Calculated properties

crystal & system & functional & remark & result \\
\hline
Re(0001) with 1.0 F per nm² on its terrace & etch step *ReF + *F → ReF2(g) (the Re is an adatom, and takes F from the terrace), 1.05 nm² cell & transition-state theory on rev-vdW-DF2//r²SCAN+rVV10 & not checked against measurements; a higher saddle may lie on the way; the products lie above the transition state & log10 of the rate constant of crossing the barrier in s⁻¹ (25 °C) 3.2; log10 of the rate constant of crossing the barrier in s⁻¹ (250 °C) 7.4; log10 of the rate constant of crossing the barrier in s⁻¹ (600 °C) 9.6 \\
Si(110) with H termination away from the reaction site & reaction AsH3(g) → AsH2* + H* (dissociative adsorption) at two bonded surface atoms (bare Si and bare Si), 1.25 nm² surface cell & transition-state theory on HSE06-D3(BJ)//r²SCAN+rVV10 with a ωB97M-V cluster correction & r2SCAN+rVV10 missed its lab check on barriers & log10 of the rate constant of crossing the barrier in s⁻¹ (from the adsorbed state, 800 °C) 10.1; log10 of the rate constant of crossing the barrier in s⁻¹ (from the adsorbed state, 1000 °C) 10.5 \\
clean Ga-adatom GaN(000-1)-(2×2) surface & reaction NH3(g) → NH2* + H* (dissociative adsorption; NH2 goes to the Ga adatom and H to the N rest atom) at an adatom and the nearest rest atom (bare Ga and bare N), 1.05 nm² surface cell & transition-state theory on r²SCAN+rVV10 & this method missed its lab check on barriers & log10 of the rate constant of crossing the barrier in s⁻¹ (from the adsorbed state, 700 °C) 11.6; log10 of the rate constant of crossing the barrier in s⁻¹ (from the adsorbed state, 900 °C) 11.7; log10 of the rate constant of crossing the barrier in s⁻¹ (from the adsorbed state, 1100 °C) 11.8 \\
hydroxylated (101) surface of α-cristobalite SiO2, 4.9 OH nm⁻², all single silanols & reaction O-Zr(C5H5)(NMe2)2* + H2O + H2O → O-Zr(C5H5)(NMe2)(OH)* + HNMe2 + H2O (co-reactant's ligand exchange; following O-H* + ZrCp(NMe2)3 → O-Zr(C5H5)(NMe2)2* + HNMe2; the grafted Zr is bonded to one O of the surface), 1.63 nm² surface cell & transition-state theory on ωB97M-V//r²SCAN+rVV10 with a CCSD(T) cluster correction & r2SCAN+rVV10 missed its lab check on barriers; a higher saddle may lie on the way; the products lie above the transition state & log10 of the rate constant of crossing the barrier in s⁻¹ (from the adsorbed state, 100 °C) 5.2; log10 of the rate constant of crossing the barrier in s⁻¹ (from the adsorbed state, 200 °C) 6.9; log10 of the rate constant of crossing the barrier in s⁻¹ (from the adsorbed state, 300 °C) 8.0; log10 of the rate constant of crossing the barrier in s⁻¹ (from the adsorbed state, 400 °C) 8.8 \\
hydroxylated wurtzite ZnO(0001), OH_br density = 5.6 nm⁻² (br = bridging) & reaction OH* + aniline → NHPh* + H2O (surface group's replacement), 1.08 nm² surface cell & transition-state theory on RPBE//r²SCAN+rVV10 & not checked against measurements; a more strongly bound state lies off this path; the polar slab has an unscreened field; the product isn't quite the equation's; the products lie above the transition state & log10 of the rate constant of crossing the barrier in s⁻¹ (from the adsorbed state, 100 °C) 7.2; log10 of the rate constant of crossing the barrier in s⁻¹ (from the adsorbed state, 200 °C) 8.2; log10 of the rate constant of crossing the barrier in s⁻¹ (from the adsorbed state, 300 °C) 8.9; log10 of the rate constant of crossing the barrier in s⁻¹ (from the adsorbed state, 400 °C) 9.4 \\
clean Si(001)-(2×1) with a single substitutional Ga in the top layer, at the nearest equivalent site not directly bonded to the reaction site & reaction GeH4(g) → GeH3* + H* (dissociative adsorption) at the two atoms of one dimer (bare Si and bare Si), 2.36 nm² surface cell & transition-state theory on HSE06-D3(BJ)//r²SCAN+rVV10 & r2SCAN+rVV10 missed its lab check on barriers & log10 of the rate constant of crossing the barrier in s⁻¹ (from the adsorbed state, 800 °C) 9.7; log10 of the rate constant of crossing the barrier in s⁻¹ (from the adsorbed state, 1000 °C) 9.9 \\
bare Ru(0001) & reaction BH3 → BH2* + H* (dissociative adsorption), 1.01 nm² cell & transition-state theory on rev-vdW-DF2//r²SCAN+rVV10 & r2SCAN+rVV10 missed its lab check on barriers & log10 of the rate constant of crossing the barrier in s⁻¹ (from the adsorbed state, 100 °C) 10.0; log10 of the rate constant of crossing the barrier in s⁻¹ (from the adsorbed state, 200 °C) 10.8; log10 of the rate constant of crossing the barrier in s⁻¹ (from the adsorbed state, 300 °C) 11.3; log10 of the rate constant of crossing the barrier in s⁻¹ (from the adsorbed state, 400 °C) 11.6 \\
clean (11-20)-oriented InN surface & reaction Be (adatom) + In (top layer) → Be (top layer) + In (adatom) (an adatom's exchange into the top layer), 1.40 nm² surface cell & transition-state theory on RPBE//r²SCAN+rVV10 & not checked against measurements & log10 of the rate constant of crossing the barrier in s⁻¹ (400 °C) 9.6; log10 of the rate constant of crossing the barrier in s⁻¹ (550 °C) 10.2; log10 of the rate constant of crossing the barrier in s⁻¹ (700 °C) 10.6 \\
Si(110) with H termination away from the reaction site & reaction GeH3* + H* → GeH2* + H2(g) (elimination from an adsorbed fragment; the group's H leaves with the other site's H) at two bonded surface atoms (Ge-GeH3 and Ge-H), 1.25 nm² surface cell & transition-state theory on rev-vdW-DF2//r²SCAN+rVV10 & not checked against measurements; may be too high, as the path was followed without spin & log10 of the rate constant of crossing the barrier in s⁻¹ (400 °C) 1.0; log10 of the rate constant of crossing the barrier in s⁻¹ (600 °C) 3.8; log10 of the rate constant of crossing the barrier in s⁻¹ (800 °C) 5.5; log10 of the rate constant of crossing the barrier in s⁻¹ (1000 °C) 6.8 \\
Mo(110) with 3.6×10¹⁴ cm⁻² F adsorbed on the terrace & etch step *MoF3 + *F → MoF4(g) (the Mo is an adatom, and takes F from the terrace), 1.12 nm² surface cell & transition-state theory on r²SCAN+rVV10 & not checked against measurements; a structure isn't fully relaxed; the products lie above the transition state & log10 of the rate constant of crossing the barrier in s⁻¹ (25 °C) 5.2; log10 of the rate constant of crossing the barrier in s⁻¹ (250 °C) 8.5; log10 of the rate constant of crossing the barrier in s⁻¹ (600 °C) 10.2 \\
hydrogen-passivated silicon (001) 2×1 surface at +3.0% strain parallel to the surface & reaction Sn (second layer) + Si (top layer) → Sn (top layer) + Si (second layer) (direct exchange between the top two layers; the two bonded atoms swap places directly, with no adatom or vacancy to help), 2.51 nm² surface cell & transition-state theory on RPBE//r²SCAN+rVV10 & not checked against measurements & log10 of the rate constant of crossing the barrier in s⁻¹ (400 °C) -7.4; log10 of the rate constant of crossing the barrier in s⁻¹ (600 °C) -2.4; log10 of the rate constant of crossing the barrier in s⁻¹ (800 °C) 0.7; log10 of the rate constant of crossing the barrier in s⁻¹ (1000 °C) 2.8 \\
Au(111) with 0.9×10¹⁴ cm⁻² F adsorbed on the terrace & etch step *Au + *F → AuF(g) (the Au is an adatom, and takes F from the terrace), 1.16 nm² surface cell & transition-state theory on r²SCAN+rVV10 & not checked against measurements; a higher saddle may lie on the way; the products lie above the transition state & log10 of the rate constant of crossing the barrier in s⁻¹ (25 °C) 11.6; log10 of the rate constant of crossing the barrier in s⁻¹ (250 °C) 12.0; log10 of the rate constant of crossing the barrier in s⁻¹ (600 °C) 12.3 \\
β-Si3N4(0001) surface with 6.0 NH2/nm² and 6.0 NH/nm² & reaction N-H* + SiH3(NiPr2) → N-SiH3* + HNiPr2 (first ligand exchange), 1.50 nm² surface cell & transition-state theory on ωB97M-V//r²SCAN+rVV10 with a CCSD(T) cluster correction & r2SCAN+rVV10 missed its lab check on barriers & log10 of the rate constant of crossing the barrier in s⁻¹ (from the adsorbed state, 100 °C) -7.3; log10 of the rate constant of crossing the barrier in s⁻¹ (from the adsorbed state, 200 °C) -3.2; log10 of the rate constant of crossing the barrier in s⁻¹ (from the adsorbed state, 300 °C) -0.6; log10 of the rate constant of crossing the barrier in s⁻¹ (from the adsorbed state, 400 °C) 1.3 \\
AlN(10-10) with adsorbed NH2 (one per top Al) and H (one per top N) & reaction N-AlEt2* + N2H4 → N-AlEt(NHNH2)* + C2H6 (co-reactant's ligand exchange; following N-H* + AlEt3 → N-AlEt2* + C2H6; the grafted Al is bonded to one N and one NH2 of the surface), 0.93 nm² surface cell & transition-state theory on rev-vdW-DF2//r²SCAN+rVV10 & r2SCAN+rVV10 missed its lab check on barriers & log10 of the rate constant of crossing the barrier in s⁻¹ (from the adsorbed state, 100 °C) -3.6; log10 of the rate constant of crossing the barrier in s⁻¹ (from the adsorbed state, 200 °C) -0.3; log10 of the rate constant of crossing the barrier in s⁻¹ (from the adsorbed state, 300 °C) 2.0; log10 of the rate constant of crossing the barrier in s⁻¹ (from the adsorbed state, 400 °C) 3.5 \\
hydrogen-passivated silicon (001) 2×1 surface at +3.0% strain parallel to the surface & reaction C (second layer) + Si (top layer) → C (top layer) + Si (second layer) (direct exchange between the top two layers; the two bonded atoms swap places directly, with no adatom or vacancy to help), 2.51 nm² surface cell & transition-state theory on rev-vdW-DF2//r²SCAN+rVV10 & not checked against measurements; a spin crossing wasn't calculated; a structure isn't fully relaxed; its electronic state is in doubt & log10 of the rate constant of crossing the barrier in s⁻¹ (400 °C) -5.9; log10 of the rate constant of crossing the barrier in s⁻¹ (600 °C) -1.5; log10 of the rate constant of crossing the barrier in s⁻¹ (800 °C) 1.3; log10 of the rate constant of crossing the barrier in s⁻¹ (1000 °C) 3.3 \\
hydroxylated monoclinic ZrO2(001) with 7.5×10¹⁴ cm⁻² bridging OH groups & reaction O-H* + O-Hf(NEtMe)3* → (O)2Hf(NEtMe)2* + HNEtMe (later ligand exchange; following O-H* + Hf(NEtMe)4 → O-Hf(NEtMe)3* + HNEtMe; the grafted Hf is bonded to two O and one OH of the surface), 1.07 nm² surface cell & transition-state theory on rev-vdW-DF2//r²SCAN+rVV10 & r2SCAN+rVV10 missed its lab check on barriers & log10 of the rate constant of crossing the barrier in s⁻¹ (100 °C) 9.0; log10 of the rate constant of crossing the barrier in s⁻¹ (200 °C) 9.8; log10 of the rate constant of crossing the barrier in s⁻¹ (300 °C) 10.3; log10 of the rate constant of crossing the barrier in s⁻¹ (400 °C) 10.7 \\